DFT results

When a neutral vacant Ge site (VGe) in Pd5InGe (space group P4/mmm, no. 123) (28-atom cell, from the pure elements) is calculated with DFT-PBEsol, the formation enthalpy is 3.84 eV.

When a neutral vacant Co site (VCo) in Ta2Co2AlSb (space group I-42d, no. 122) (24-atom cell, from the pure elements) is calculated with DFT (LDA) (remark: doubtful: it includes the strain energy of another functional's geometry), the formation enthalpy is 3.83 eV.

When a neutral vacant Zr site (VZr) in LiZrPtGa (space group F-43m, no. 216) (32-atom cell, from the pure elements) is calculated with PET-OMAD-S (machine-learned potential), the formation enthalpy is 0.88 eV.

When neutral Te on the Bi site (TeBi) (site 2 of 2) in Ba8Bi5Te (space group I-4, no. 82) (28-atom cell, from the pure elements) is calculated with SevenNet-l3i5 (machine-learned potential), the formation enthalpy is -1.66 eV.

We ran optB88-vdW on a neutral vacant Ru site (VRu) in LaRu2GeN (space group Cmcm, no. 63) (30-atom cell, from the pure elements) (remark: doubtful: it includes the strain energy of another functional's geometry) and found that its formation enthalpy is 1.03 eV.

When a neutral Pd-on-Al antisite (next to 6 Al, 2 Pd and 6 Ru) in Ru3PdAl4 (space group Pmmm) (32-atom cell, from the pure elements) is calculated with PET-MAD-S 1.6 (machine-learned potential), the formation enthalpy is 2.74 eV.

When neutral In on the Sb site (InSb) in In4PAsSb2 (space group P-4m2, no. 115) (32-atom cell, from the pure elements) is calculated with DFT-r2SCAN (remark: doubtful), the formation enthalpy is 1.46 eV.

We ran DFT-r2SCAN on a neutral V vacancy in Ti2VMo5 (space group I4/mmm) (32-atom cell, from the pure elements) and found that its formation enthalpy is 3.61 eV.

We ran DFT-PBEsol on neutral La on the Cu site (LaCu) (9-fold site) in La3Cu4Zn7 (space group C2/m, no. 12) (28-atom cell, from the pure elements) (remark: doubtful: it relaxed to a cell whose proportions differ from the given one's by over 8%) and found that its formation enthalpy is 1.08 eV.

We ran DFT-HSE06 on a neutral vacant Hf site (VHf) in a sheet of HfZrS2Te2 (36-atom cell, from the pure elements) (remark: doubtful: it includes the strain energy of another functional's geometry) and found that its formation enthalpy is 6.93 eV.

We ran DFT-PBEsol on neutral Y on the Al site (YAl) in YAlSn2 (space group P4/mmm, no. 123) (32-atom cell, from the pure elements) (remark: doubtful) and found that its formation enthalpy is -0.88 eV.

When neutral In on the Zr site (InZr) in ZrAg2In (space group P4mm, no. 99) (32-atom cell, from the pure elements) is calculated with DFT-PBEsol, the formation enthalpy is 0.10 eV.

When a neutral vacant N site (VN) in Ti3AuN (space group Pm-3m, no. 221) (35-atom cell, from the pure elements) is calculated with DFT-PBEsol, the formation enthalpy is 4.85 eV.

When a neutral vacant C site (VC) (site 2 of 3) in GeSi5C5Sn (space group P2, no. 3) (24-atom cell, from the pure elements) is calculated with SevenNet-0 (machine-learned potential), the formation enthalpy is 1.07 eV.

We ran TM on a neutral Te-on-S antisite (site 2 of 2) in Mo3S3SeTe2 (space group Cm) (36-atom cell, from the pure elements) (remark: doubtful: it includes the strain energy of another functional's geometry) and found that its formation enthalpy is 1.09 eV.

We ran DFT-PBEsol on a neutral vacant Ge site (VGe) (site 2 of 7) in Ge7Si (space group P2_1/m, no. 11) (64-atom cell, Ge-rich) and found that its formation enthalpy is 2.08 eV.

We ran DFT-HSE06 on a neutral vacant Ag site (VAg) in ScAgSe2 (space group P-42_1m, no. 113) (32-atom cell, from the pure elements) (remark: doubtful: it includes the strain energy of another functional's geometry) and found that its formation enthalpy is 0.87 eV.

When a neutral Ge interstitial in BaPd6Ge4 (space group P-6m2) (33-atom cell, from the pure elements) is calculated with DFT-PBEsol, the formation enthalpy is 2.62 eV.

We ran PET-MAD-S 1.6 (machine-learned potential) on neutral Ga on the N site (GaN) (next to 1 Ga) in Ca2InGaN2 (space group P4mm, no. 99) (24-atom cell, from the pure elements) and found that its formation enthalpy is 3.97 eV.

When a neutral vacant Ca site (VCa) in Ca2PdZn3Al4 (space group P-4m2, no. 115) (30-atom cell, from the pure elements) is calculated with PET-OMat-S (machine-learned potential), the formation enthalpy is 2.82 eV.

When a neutral vacant Se site (VSe) (site 3 of 5) in MgZn5SSe5 (space group Pm, no. 6) (24-atom cell, from the pure elements) is calculated with MS-PBEl (remark: doubtful: it includes the strain energy of another functional's geometry), the formation enthalpy is 3.71 eV.

We ran DFT-PBEsol on a neutral vacant Mg site (VMg) (site 2 of 2) in magnesium chromate (MgCrO4) (space group C2/m, no. 12) (24-atom cell, from the pure elements) and found that its formation enthalpy is 9.09 eV.

When a neutral As-on-Al antisite (site 3 of 5) in InAl7As8 (space group Pmm2) (32-atom cell, from the pure elements) is calculated with DFT-HSE06 (remark: doubtful: it includes the strain energy of another functional's geometry), the formation enthalpy is 2.70 eV.

When neutral Pt on the Ta site (PtTa) in TaPtAl (space group F-43m, no. 216) (24-atom cell, from the pure elements) is calculated with DFT-r2SCAN, the formation enthalpy is 2.67 eV.

When a neutral Ni vacancy in Ba2NiAuAs2 (space group P-6m2) (24-atom cell, from the pure elements) is calculated with PET-OMat-S (machine-learned potential), the formation enthalpy is -0.19 eV.

When a neutral vacant K site (VK) in K2AgCuF6 (space group I4/mmm, no. 139) (30-atom cell, from the pure elements) is calculated with DFT-HSE06 (remark: doubtful: it includes the strain energy of another functional's geometry), the formation enthalpy is 4.20 eV.

When a neutral Ag-on-Zr antisite in MgZrPdAg (space group F-43m) (32-atom cell, from the pure elements) is calculated with DFT-r2SCAN, the formation enthalpy is 0.86 eV.

When a neutral vacant Ca site (VCa) in calcium stannate (CaSnO3) (space group P2_1/c, no. 14) (40-atom cell, from the pure elements) is calculated with DFT-r2SCAN (remark: doubtful: it includes the strain energy of another functional's geometry), the formation enthalpy is 9.87 eV.

We ran DFT-r2SCAN on a neutral native Ru interstitial (Ru(i)) in LaRuRhAs2 (space group I-4m2, no. 119) (25-atom cell, from the pure elements) and found that its formation enthalpy is 1.90 eV.

We ran DFT (LDA) on a neutral Ga-on-As antisite (site 2 of 2) in Ga4PAs3 (space group P-4m2) (32-atom cell, from the pure elements) (remark: doubtful: it includes the strain energy of another functional's geometry) and found that its formation enthalpy is 1.71 eV.

When a neutral Mg-on-Zn antisite (next to 2 Se and 2 Te) in MgZn3Se3Te (space group Amm2) (32-atom cell, from the pure elements) is calculated with DFT-HSE06 (remark: doubtful: it includes the strain energy of another functional's geometry), the formation enthalpy is -0.78 eV.

When a neutral vacant Ag site (VAg) (next to 4 Ag, 5 Hf and 1 Pd) in Hf2PdAg3 (space group P4mm, no. 99) (24-atom cell, from the pure elements) is calculated with optPBE-vdW, the formation enthalpy is 1.35 eV.